DFT results

Task: estimate the r2SCAN result for Ti$_5$Al$_2$C$_3$ (No. 166).
Answer: formation energy -0.85 eV/atom

Task: estimate the r2SCAN result for Ta$_4$Fe$_3$Os (No. 47) (no spin).
Answer: formation energy 0.04 eV/atom